Task: estimate the ωB97X-D3(BJ) result for gaseous (CH2SiH3)2⁺ (doublet, cation of: 1,4-disilabutane).
Answer: Hirshfeld charge on each SiH₃ group 0.37 e, Hirshfeld charge on each CH₂ group 0.13 e, spin population of each SiH₃ moiety from Hirshfeld analysis 0.21 and spin population of each CH₂ moiety from Hirshfeld analysis 0.29

Q: What does ωB97X-D3(BJ) give for gaseous n-Si4H10⁺ (doublet, cation of: tetrasilane)?
A: The Hirshfeld charge on each SiH₃ group is 0.25 e, the Hirshfeld charge on each SiH₂ group is 0.25 e, the spin population of each SiH₃ moiety from Hirshfeld analysis is 0.19 and the spin population of each SiH₂ moiety from Hirshfeld analysis is 0.31.